DFT results

1. O solute at the Σ5(310)[001] STGB in bcc Mo, one solute atom per 0.78 nm²: DFT (r2SCAN) (remark: this method missed its lab check) segregation energy from an interstitial site in bulk Mo (negative if bound) (most stable site) -2.18 eV
2. N at the Mo/TiN coincidence phase boundary, (110) plane of Mo against the Ti-terminated (111) plane of TiN, one solute atom per 0.98 nm², matched at 14:13 surface cells, rotated by 0.8°, TiN strained by 0.2% and -2.7%: RPBE (remark: not checked against measurements; an idealized interface, with no sites tried inside the TiN) segregation energy from an interstitial site in bulk Mo (negative if bound) (most stable site) -2.59 eV